Calculated properties

When Al2Ta3HfC2 (space group P3m1) is calculated with r²SCAN, the near-Fermi-level density of states (DOS, window half-width ≈ 0.2 eV) is 0.305 states/eV per atom, the Voigt–Reuss–Hill shear modulus is 130.9 GPa, the modulus of elasticity (Hill average) is 320.1 GPa, the elastic tensor component C11 is 355.8 GPa, the elastic tensor component C12 is 110.9 GPa and the elastic tensor component C13 is 116.7 GPa.

When TaZrC2 (space group P-6m2) is calculated with PW91, the near-Fermi-level density of states (DOS, window half-width ≈ 0.2 eV) is 0.538 states/eV per atom and the Fermi velocity averaged over the Fermi surface is 4.165 10⁵ m/s.